crystal; space group; method; remark; maximum zone-center phonon frequency (no LO-TO splitting) [cm^-1]
Ta8AlGaGe2; P422; r2SCAN; without LO-TO splitting; 423